Calculated properties

When an O atom (bonded to 3 Ga; to 4 Ga without the defect; 3.99 Å from the defect) at an O vacancy holding one H (charge -1; as H on metal; the missing O was bonded to 2 Ga and 1 Zn; nearest metals Ga at 1.7 Å, Zn at 2.0 Å, Ga at 2.5 Å, Zn at 3.0 Å and Ga at 3.1 Å) in amorphous Ga-Zn oxide (Ga:Zn = 2:1) is calculated with r2SCAN (remark: such values missed their lab check; a learned potential made the glass; metals trap two of the electrons), the ¹⁷O C_Q is 4.83 MHz and the EFG asymmetry parameter η is 0.50. When an O atom (bonded to 3 In; 2.36 Å from the defect) at interstitial H (charge -1; as H on metal; nearest metals In at 1.9 Å, In at 2.0 Å, In at 2.3 Å, Ga at 3.2 Å and In at 3.3 Å) in amorphous In-Ga mixed oxide with a molar In-to-Ga ratio of 2:1 is calculated with r2SCAN (remark: such values missed their lab check; a learned potential made the glass; usually not the lowest form at this charge; the sign means little, as η is near 1), the ¹⁷O C_Q is -3.71 MHz and the EFG asymmetry parameter η is 0.92. When an O atom (bonded to 2 Ga and 1 Zn; 2.95 Å from the defect) at an O vacancy with one H 4.1 Å away (charge +1; as H on metal; the missing O was bonded to 2 Ga and 1 Zn; the metals nearest to the vacant site are Zn at 2.0 Å, Ga at 2.5 Å, Ga at 3.3 Å, In at 3.6 Å and In at 3.7 Å) in amorphous InGaZnO4 of low density (4.75 g/cm³) is calculated with LAK on r2SCAN geometries (remark: such values missed their lab check; a learned potential made the glass; includes a lasting rearrangement of the glass), the ¹⁷O C_Q is 4.28 MHz. When an O atom (bonded to 3 In; 3.87 Å from the defect) at an O vacancy holding two H (charge +2; as one H on metal and a hydroxyl; the missing O was bonded to 2 In and 2 Zn; nearest metals Zn at 1.9 Å, In at 2.1 Å, Zn at 2.6 Å, In at 3.0 Å and In at 3.6 Å) in amorphous In-Zn mixed oxide with a molar In-to-Zn ratio of 1:1 is calculated with r2SCAN (remark: such values missed their lab check; a learned potential made the glass), the ¹⁷O C_Q is 3.70 MHz and the EFG asymmetry parameter η is 0.36. We ran HSE06 on r2SCAN geometries on an O atom (bonded to 2 Ga and 2 Zn; 2.51 Å from the defect) at interstitial H (charge +1; as a hydroxyl; nearest metals Ga at 2.3 Å, Ga at 2.4 Å, Ga at 2.6 Å, Zn at 2.6 Å and Ga at 3.1 Å) in amorphous Ga-Zn mixed oxide with a molar Ga-to-Zn ratio of 5:1 (remark: such values missed their lab check; a learned potential made the glass) and found that its ¹⁷O C_Q is -3.51 MHz. When an O atom (bonded to 1 In and 2 Ga; 2.99 Å from the defect) at an O vacancy holding one H (charge -1; as H on metal; the missing O was bonded to 1 In and 2 Ga; nearest metals Ga at 1.5 Å, In at 1.6 Å, Ga at 2.3 Å, Ga at 3.3 Å and In at 3.4 Å) in amorphous In-Ga oxide (In:Ga = 1:2) is calculated with LAK on r2SCAN geometries (remark: such values missed their lab check; a learned potential made the glass; metals trap two of the electrons, and in HSE06 such forms are almost never as stable as charge +1), the ¹⁷O C_Q is -4.26 MHz. We ran r2SCAN on an O atom (bonded to 1 In and 3 Zn; 3.19 Å from the defect) at an O vacancy holding one H (charge +1; as H on metal; the missing O was bonded to 4 Zn; nearest metals Zn at 1.9 Å, Zn at 2.0 Å, Zn at 2.0 Å, Zn at 3.0 Å and Zn at 3.5 Å) in amorphous In-Zn mixed oxide with a molar In-to-Zn ratio of 1:3 (remark: such values missed their lab check; a learned potential made the glass) and found that its ¹⁷O C_Q is 2.25 MHz and its EFG asymmetry parameter η is 0.60. We ran LAK on r2SCAN geometries on an O atom (bonded to 4 Zn; 2.61 Å from the defect) at interstitial H (charge -1; as a hydroxyl; nearest metals Zn at 2.2 Å, Zn at 2.4 Å, Ga at 2.4 Å, Zn at 2.7 Å and Zn at 2.8 Å) in amorphous mixed oxide of indium, gallium and zinc in the atomic proportions 1:3:6 (remark: such values missed their lab check; a learned potential made the glass; metals trap two of the electrons, and in HSE06 such forms are almost never as stable as charge +1; includes a lasting rearrangement of the glass) and found that its ¹⁷O C_Q is -2.63 MHz. When an O atom (bonded to 1 Ga and 3 Zn; 2.68 Å from the defect) at an O vacancy (charge 0; the missing O was bonded to 2 Ga and 1 Zn; nearest metals Ga at 1.5 Å, Ga at 1.5 Å, Zn at 2.1 Å, Zn at 3.0 Å and Zn at 3.4 Å) in amorphous Ga-Zn mixed oxide with a molar Ga-to-Zn ratio of 1:5 is calculated with HSE06 on r2SCAN geometries (remark: such values missed their lab check; a learned potential made the glass), the ¹⁷O C_Q is 2.79 MHz. When an O atom (bonded to 3 Ga at 1.85 to 1.95 Å) in amorphous In-Ga oxide (In:Ga = 1:1) (defect-free, quenched sample 7) is calculated with r2SCAN (remark: such values missed their lab check; a learned potential made the glass), the ¹⁷O C_Q is 7.17 MHz and the EFG asymmetry parameter η is 0.19. When an O atom (bonded to 3 Ga; 2.70 Å from the defect) at interstitial H (charge -1; as a hydroxyl; nearest metals Ga at 2.5 Å, Ga at 2.5 Å, Ga at 2.7 Å, Ga at 2.9 Å and Zn at 2.9 Å) in amorphous mixed oxide of indium, gallium and zinc in the atomic proportions 1:4:1 is calculated with HSE06 on r2SCAN geometries (remark: such values missed their lab check; a learned potential made the glass; metals trap two of the electrons, and in HSE06 such forms are almost never as stable as charge +1; includes a lasting rearrangement of the glass), the ¹⁷O C_Q is 4.28 MHz. We ran LAK on r2SCAN geometries on an O atom (bonded to 1 In and 3 Zn; 3.98 Å from the defect) at interstitial H (charge +1; as a hydroxyl; nearest metals In at 2.6 Å, In at 2.6 Å, Ga at 2.6 Å, Ga at 2.7 Å and In at 3.0 Å) in amorphous mixed oxide of indium, gallium and zinc in the atomic proportions 3:2:1 (remark: such values missed their lab check; a learned potential made the glass) and found that its ¹⁷O C_Q is -1.87 MHz. When an O atom (bonded to 2 Ga and 1 Zn; 2.73 Å from the defect) at interstitial H (charge -1; as a hydroxyl; nearest metals Zn at 2.5 Å, Zn at 2.5 Å, In at 2.7 Å, Ga at 2.7 Å and Zn at 3.2 Å) in amorphous mixed oxide of indium, gallium and zinc in the atomic proportions 2:1:3 is calculated with HSE06 on r2SCAN geometries (remark: such values missed their lab check; a learned potential made the glass; it may ionize in a larger cell; metals trap two of the electrons, and in HSE06 such forms are almost never as stable as charge +1), the ¹⁷O C_Q is 5.73 MHz. When an O atom (bonded to 2 Ga and 1 Zn at 1.82 to 1.94 Å) in amorphous Ga-Zn oxide (Ga:Zn = 1:1) (defect-free, quenched sample 8) is calculated with HSE06 on r2SCAN geometries (remark: such values missed their lab check; a learned potential made the glass), the ¹⁷O C_Q is 5.71 MHz. When an O atom (bonded to 4 In; 3.14 Å from the defect) at an O vacancy (charge +2; the missing O was bonded to 3 In and 1 Ga; nearest metals Ga at 2.0 Å, In at 2.3 Å, In at 2.7 Å, In at 2.8 Å and In at 3.1 Å) in amorphous In-Ga mixed oxide with a molar In-to-Ga ratio of 3:1 is calculated with r2SCAN (remark: such values missed their lab check; a learned potential made the glass), the ¹⁷O C_Q is 2.07 MHz and the EFG asymmetry parameter η is 0.68. When an O atom (bonded to 4 In at 2.10 to 2.19 Å) in amorphous In-Ga-Zn oxide (In:Ga:Zn = 3:1:1) (defect-free, quenched sample 5) is calculated with HSE06 on r2SCAN geometries (remark: such values missed their lab check; a learned potential made the glass), the ¹⁷O C_Q is -1.40 MHz.